Simulation summary

Q: What does r²SCAN+D3(BJ) give for Hf2S3Te (C2/m, No. 12) (uniaxial strain ε = -2% along [010])?
A: The lattice constant a is 25.40 Å, the lattice constant b is 3.631 Å, the lattice constant c is 6.413 Å, the density is 6.665 g/cm³, the mean distance to the nearest neighbour is 2.579 Å and the shortest distance from Hf to its first shell of neighbours is 2.507 Å.

Task: estimate the GGA-PBEsol result for rhodochrosite (manganese carbonate) (uniaxial strain ε = -1% along [0001]) (remark: doubtful).
Answer: hole mass (harmonic mean over directions) 3.102 m_e

Q: What does HSE give for Ag5Sc (C2/m, No. 12) ((010)-plane biaxial strain: -1%)?
A: The density of states within about 0.2 eV of the Fermi level is 0.387 states/eV per atom, the energy relative to the unstrained cell is 0.746 meV/atom and the mean in-plane stress, positive in tension is -0.555 GPa.

Task: estimate the r²SCAN result for Ni3PdCo (Imm2, No. 44) (uniaxial strain ε = +2.4% along [001]).
Answer: net magnetic moment 0.9 μB per atom

Q: What does PET-OMat-S (machine-learned potential) give for PdCo2VN (P4/mmm, No. 123)?
A: The bulk modulus is 187 GPa.

Task: estimate the GGA-PBEsol result for Sn5SiC4 (Cm, No. 8).
Answer: density of states within about 0.2 eV of the Fermi level 0.342 states/eV per atom

Task: estimate the MACE-MPA-0 (machine-learned potential) result for Fe3Si2 (R-3m, No. 166).
Answer: volume 12 Å³ per atom

Task: estimate the PBEsol+DMFT result for Ir6CrZr (P4/mmm, No. 123).
Answer: largest lasting moment of a d shell in the paramagnet 0.736 μB, largest instantaneous moment of a d shell 2.184 μB and mass enhancement of the quasiparticles 1.259

Task: estimate the r²SCAN result for Al4PAsSb2 (Cm, No. 8) (uniaxial strain ε = +3% along [001]).
Answer: hole mass (harmonic mean over directions) 0.322 m_e, energy relative to the unstrained cell 7.194 meV/atom and uniaxial stress, positive in tension 3.056 GPa

Task: estimate the rSCAN result for Al6N5As (R3) (+1% biaxial strain in the (0001) plane).
Answer: computed smallest direct gap 2.600 eV

Task: estimate the rMS-RPBEl result for Mg4PbSiO8 (P3m1).
Answer: volume 12 Å³ per atom

Task: estimate the r²SCAN+D3(BJ) result for ZrSeS4 (P2/m, No. 10).
Answer: computed smallest direct gap 1.260 eV

Q: What does HSE06+BSE give for tetragonal CHN (pressurized to 4 GPa)?
A: The binding energy of the lowest direct exciton is 2.804 eV, the energy of the lowest bright exciton is 6.004 eV and the refractive index at 589 nm with excitons is 1.769.

Task: estimate the evGW0@r²SCAN result for C2H2N2O (Pnma, No. 62) (pressurized to 3 GPa).
Answer: computed band gap 7.2 eV

Q: What does GW (G0W0 from HSE06) give for Y4C3 (I-43d, No. 220) (pressurized to 4.5 GPa)?
A: The computed band gap is 0.9 eV.

Q: What does HSE give for Zn3Ni4 (I4/mmm, No. 139) (remark: doubtful: it includes the strain energy of another functional's geometry)?
A: The formation energy is 0.0 eV per atom.

Task: estimate the OFR2 result for Ag3Ni5 (Pmm2, No. 25).
Answer: net magnetic moment 0.3 μB per atom

Task: estimate the HSE result for tetragonal double perovskite strontium zinc tungstate.
Answer: computed smallest direct gap 4.674 eV and median energy of the optical transitions 9.641 eV

Q: What does r²SCAN give for ScHf2N (P6_3/mmc, No. 194) ((10-10)-plane biaxial strain: -3%)?
A: The computed band gap is 0.0 eV.

Task: estimate the GGA-PBEsol result for Cu2Rh7Sr3 (R-3m, No. 166) (pressurized to 5 GPa).
Answer: density of states within about 0.4 eV of the Fermi level 1.130 states/eV per atom

Task: estimate the PET-OMAD-S (machine-learned potential) result for Ga3InP3Sb (P3m1, No. 156) (lattice parameters set to InGa3As3Sb values).
Answer: bulk modulus 43 GPa

Task: estimate the HSE result for GaSbO4 (C2/m) (+0.75% shear strain between [010] and [001]).
Answer: computed smallest direct gap 3.333 eV

Task: estimate the GGA-PBEsol result for VCoGe2 (P4/nmm) (+0.5% biaxial strain in the (001) plane).
Answer: density of states within about 0.2 eV of the Fermi level 0.750 states/eV per atom, energy relative to the unstrained cell 0.672 meV/atom and mean in-plane stress, positive in tension 1.598 GPa

Q: What does r²SCAN give for Co2TiZr (Fm-3m, No. 225) ((111)-plane biaxial strain: -0.8%)?
A: The density of states within about 0.2 eV of the Fermi level is 0.593 states/eV per atom, the mean Fermi velocity is 3.544 10⁵ m/s, the spin polarisation near the Fermi level is 55.52 %, the largest spin moment on one atom is 1.427 μB, the energy relative to the unstrained cell is 1.614 meV/atom and the mean in-plane stress, positive in tension is -1.900 GPa.